CoNi₅ [P4/mmm]
functional: BLYP
density of states within about 0.2 eV of the Fermi level: 1.344 states/eV per atom
spin polarisation near the Fermi level: -76.45 %
largest spin moment on one atom: 1.678 μB

AuCu [R-3m], (11-20) surface, 12.7 Å film
functional: MS1
computed band gap: 0.00 eV